compound & space group & observed & theory & remark & result \\
\hline
monoclinic FrCuF3 & C2 & - & r2SCAN & - & largest atomic moment 0.75 μB; magnetisation 0.00 T; lead of parallel spins over the best other order -14 meV per magnetic atom \\
Sr2MnO3Cl & P4/nmm & - & PBE+U & the magnetic order is undecided & largest atomic moment 3.44 μB; magnetisation 0.41 T; size of the spin polarisation at Fermi level 100 %; lead of parallel spins over the best other order 0.0 meV per magnetic atom \\
hexagonal Ba3NiS5 & P63/m & - & r2SCAN & - & largest atomic moment 1.46 μB; magnetisation 0.00 T; lead of parallel spins over the best other order -28 meV per magnetic atom \\
orthorhombic ferrous titanate (FeTiO3) & Immm & FeTiO3 (R-3): ordered moment 4 μB (for Fe, approximate, neutron diffraction) & r2SCAN+U & - & largest atomic moment 3.71 μB; magnetisation 0.45 T; lead of parallel spins over the best other order -7 meV per magnetic atom \\
cubic EuYB2O6 & Fm-3m & - & r2SCAN & - & largest atomic moment 6.03 μB; magnetisation 0.83 T; size of the spin polarisation at Fermi level 100 %; lead of parallel spins over the best other order 19 meV per magnetic atom \\
trigonal MnRuVO6 & P312 & - & r2SCAN+U & - & largest atomic moment 3.87 μB; magnetisation 0.25 T; size of the spin polarisation at Fermi level 100 %; lead of parallel spins over the best other order 70 meV per magnetic atom \\
cubic Hf8Fe4B & Fd-3m & - & r2SCAN & - & largest atomic moment 2.42 μB; magnetisation 0.00 T; size of the spin polarisation at Fermi level 0.0 %; lead of parallel spins over the best other order -25 meV per magnetic atom \\
tetragonal TiFe4As2 & P42/mnm & - & r2SCAN & - & largest atomic moment 2.60 μB; magnetisation 1.16 T; size of the spin polarisation at Fermi level 55 %; lead of parallel spins over the best other order 35 meV per magnetic atom \\